Computed values

Task: estimate the r²SCAN with independent particles and HSE06's gap result for LiKS2O7 [P1] (gap: HSE06, wavelength: 589, thickness: 500).
Answer: spread of the absorption onset energy E_onset between polarisations 0.09 eV, absorption coefficient at 589 nm 0.00 per μm, high-frequency dielectric constant ε∞ in the independent-particle approximation 2.27 and Abbe number (νd) 80.8

Task: estimate the r²SCAN+rVV10 with independent particles and HSE06's gap result for SnZrSe3 [Pnma] (gap: HSE06, wavelength: 589, thickness: 500).
Answer: spread of the absorption onset energy E_onset between polarisations 0.55 eV, absorption coefficient at 589 nm 13.29 per μm, photovoltaic efficiency limit for an absorber thickness of 500 nm 25.7 % and high-frequency dielectric constant ε∞ in the independent-particle approximation 10.07

Q: What does r²SCAN with independent particles and HSE06's gap give for chalcopyrite zinc silicon phosphide [I-42d] (gap: HSE06, wavelength: 589, thickness: 500)?
A: The spread of the absorption onset energy E_onset between polarisations is 0.08 eV, the absorption coefficient at 589 nm is 0.00 per μm, the photovoltaic efficiency limit for an absorber thickness of 500 nm is 3.8 % and the high-frequency dielectric constant ε∞ in the independent-particle approximation is 9.04.
When it is measured, the electronic permittivity is 9.68 (along c, 300 K, infrared reflectivity).

Task: estimate the r²SCAN with independent particles and HSE06's gap result for TiThO4 [I41/amd] (gap: HSE06, wavelength: 589, thickness: 500).
Answer: spread of the absorption onset energy E_onset between polarisations 0.11 eV, absorption coefficient at 589 nm 0.00 per μm, photovoltaic efficiency limit for an absorber thickness of 500 nm 0.0 %, high-frequency dielectric constant ε∞ in the independent-particle approximation 3.94 and Abbe number (νd) 37.1

Q: What does r²SCAN+rVV10 with independent particles and HSE06's gap give for Cs3Cd2F7 [I4/mmm] (gap: HSE06, wavelength: 589, thickness: 500)?
A: The spread of the absorption onset energy E_onset between polarisations is 0.07 eV, the absorption coefficient at 589 nm is 0.00 per μm, the high-frequency dielectric constant ε∞ in the independent-particle approximation is 2.43 and the Abbe number (νd) is 75.5.

Q: What does r²SCAN+rVV10 with independent particles and G0W0's gap give for wurtzite CdSe [P63mc] (gap: G0W0, wavelength: 589, thickness: 500)?
A: The spread of the absorption onset energy E_onset between polarisations is 0.05 eV, the absorption coefficient at 589 nm is 4.39 per μm, the photovoltaic efficiency limit for an absorber thickness of 500 nm is 25.4 % and the high-frequency dielectric constant ε∞ in the independent-particle approximation is 5.87.
Experiment gives it an electronic permittivity of 6.2.

Task: estimate the r²SCAN+U with independent particles and HSE06's gap result for monoclinic bismuth manganite [C2/c] (gap: HSE06, wavelength: 589, thickness: 500).
Answer: spread of the absorption onset energy E_onset between polarisations 0.07 eV, absorption coefficient at 589 nm 7.86 per μm, photovoltaic efficiency limit for an absorber thickness of 500 nm 26.9 % and high-frequency dielectric constant ε∞ in the independent-particle approximation 7.13

Task: estimate the r²SCAN with independent particles and HSE06's gap result for CsGeBr2Cl [Cm] (gap: HSE06, wavelength: 589, thickness: 500).
Answer: spread of the absorption onset energy E_onset between polarisations 0.52 eV, absorption coefficient at 589 nm 4.59 per μm, photovoltaic efficiency limit for an absorber thickness of 500 nm 26.8 % and high-frequency dielectric constant ε∞ in the independent-particle approximation 4.76

Task: estimate the r²SCAN with independent particles and G0W0's gap result for YTh2SiN5 [P4/ncc] (gap: G0W0, wavelength: 589, thickness: 500).
Answer: spread of the absorption onset energy E_onset between polarisations 0.33 eV, absorption coefficient at 589 nm 0.00 per μm, photovoltaic efficiency limit for an absorber thickness of 500 nm 3.3 %, high-frequency dielectric constant ε∞ in the independent-particle approximation 6.74 and Abbe number (νd) 15.3

Q: What does r²SCAN+rVV10 with independent particles and r²SCAN+rVV10's gap give for Si6C8N3F15 [P3] (gap: own, wavelength: 589, thickness: 500)?
A: The spread of the absorption onset energy E_onset between polarisations is 4.01 eV, the absorption coefficient at 589 nm is 6.42 per μm, the photovoltaic efficiency limit for an absorber thickness of 500 nm is 1.0 % and the high-frequency dielectric constant ε∞ in the independent-particle approximation is 13.34.

Task: estimate the r²SCAN with independent particles and HSE06's gap result for Lu2TaO8As [I-4] (gap: HSE06, wavelength: 589, thickness: 500).
Answer: spread of the absorption onset energy E_onset between polarisations 0.15 eV, absorption coefficient at 589 nm 0.00 per μm, high-frequency dielectric constant ε∞ in the independent-particle approximation 3.95 and Abbe number (νd) 48.7

Q: What does r²SCAN with independent particles and HSE06's gap give for Cs2Hg3Te4 [Pbcn] (gap: HSE06, wavelength: 589, thickness: 500)?
A: The spread of the absorption onset energy E_onset between polarisations is 0.11 eV, the absorption coefficient at 589 nm is 3.26 per μm, the photovoltaic efficiency limit for an absorber thickness of 500 nm is 23.3 % and the high-frequency dielectric constant ε∞ in the independent-particle approximation is 7.45.

Q: What does r²SCAN+rVV10 with independent particles and HSE06's gap give for NbCu2TlS4 [Ama2] (gap: HSE06, wavelength: 470, thickness: 500)?
A: The spread of the absorption onset energy E_onset between polarisations is 0.15 eV, the absorption coefficient at 470 nm is 0.94 per μm, the photovoltaic efficiency limit for an absorber thickness of 500 nm is 9.8 % and the high-frequency dielectric constant ε∞ in the independent-particle approximation is 7.07.

Q: What does r²SCAN with independent particles and HSE06's gap give for KP4N7 [Pnma] (gap: HSE06, wavelength: 589, thickness: 500)?
A: The spread of the absorption onset energy E_onset between polarisations is 0.32 eV, the absorption coefficient at 589 nm is 0.00 per μm, the high-frequency dielectric constant ε∞ in the independent-particle approximation is 3.74 and the Abbe number (νd) is 47.5.

Task: estimate the r²SCAN with independent particles and HSE06's gap result for Cs2ScAlS4 [C2/c] (gap: HSE06, wavelength: 589, thickness: 500).
Answer: spread of the absorption onset energy E_onset between polarisations 0.07 eV, absorption coefficient at 589 nm 0.00 per μm, photovoltaic efficiency limit for an absorber thickness of 500 nm 0.0 %, high-frequency dielectric constant ε∞ in the independent-particle approximation 3.87 and Abbe number (νd) 20.2

Task: estimate the r²SCAN with independent particles and HSE06's gap result for Al2InNaS4 [P4/mcc] (gap: HSE06, wavelength: 589, thickness: 500).
Answer: spread of the absorption onset energy E_onset between polarisations 2.10 eV, photovoltaic efficiency limit for an absorber thickness of 500 nm 30.8 % and high-frequency dielectric constant ε∞ in the independent-particle approximation 7.56

Q: What does r²SCAN+rVV10 with independent particles and HSE06's gap give for CsCdBr3 [Imma] (gap: HSE06, wavelength: 589, thickness: 500)?
A: The spread of the absorption onset energy E_onset between polarisations is 0.01 eV, the absorption coefficient at 589 nm is 0.02 per μm, the photovoltaic efficiency limit for an absorber thickness of 500 nm is 11.6 % and the high-frequency dielectric constant ε∞ in the independent-particle approximation is 3.76.

Q: What does r²SCAN with independent particles and G0W0's gap give for SnRb2O2 [P212121] (gap: G0W0, wavelength: 589, thickness: 500)?
A: The spread of the absorption onset energy E_onset between polarisations is 0.22 eV and the absorption coefficient at 589 nm is 0.00 per μm.

Q: What does r²SCAN with independent particles and HSE06's gap give for SrNa4P2 [R-3m] (gap: HSE06, wavelength: 589, thickness: 500)?
A: The spread of the absorption onset energy E_onset between polarisations is 0.08 eV, the absorption coefficient at 589 nm is 5.39 per μm, the photovoltaic efficiency limit for an absorber thickness of 500 nm is 28.4 % and the high-frequency dielectric constant ε∞ in the independent-particle approximation is 6.73.

Q: What does r²SCAN+rVV10 with independent particles and HSE06's gap give for Cs2Se2 [Pbam] (gap: HSE06, wavelength: 480, thickness: 500)?
A: The spread of the absorption onset energy E_onset between polarisations is 0.09 eV, the absorption coefficient at 480 nm is 0.59 per μm, the photovoltaic efficiency limit for an absorber thickness of 500 nm is 8.9 % and the high-frequency dielectric constant ε∞ in the independent-particle approximation is 4.30.

Task: estimate the r²SCAN+rVV10 with independent particles and G0W0's gap result for K4SeS2 [R-3m] (gap: G0W0, wavelength: 589, thickness: 500).
Answer: spread of the absorption onset energy E_onset between polarisations 0.18 eV, absorption coefficient at 589 nm 0.00 per μm, high-frequency dielectric constant ε∞ in the independent-particle approximation 3.71 and Abbe number (νd) 14.4

Q: What does r²SCAN with independent particles and HSE06's gap give for Sc4(SO3)(SO4)5 [P1] (gap: HSE06, wavelength: 589, thickness: 500)?
A: The spread of the absorption onset energy E_onset between polarisations is 0.03 eV, the absorption coefficient at 589 nm is 0.00 per μm, the high-frequency dielectric constant ε∞ in the independent-particle approximation is 2.60 and the Abbe number (νd) is 46.3.

Q: What does r²SCAN with independent particles and G0W0's gap give for LiSrP [P63/mmc] (gap: G0W0, wavelength: 589, thickness: 500)?
A: The spread of the absorption onset energy E_onset between polarisations is 0.68 eV, the absorption coefficient at 589 nm is 0.00 per μm, the photovoltaic efficiency limit for an absorber thickness of 500 nm is 9.6 % and the high-frequency dielectric constant ε∞ in the independent-particle approximation is 6.39.

Task: estimate the r²SCAN with independent particles and G0W0's gap result for lanthanum sulfide [Pnma] (gap: G0W0, wavelength: 589, thickness: 500).
Answer: spread of the absorption onset energy E_onset between polarisations 0.52 eV and absorption coefficient at 589 nm 0.00 per μm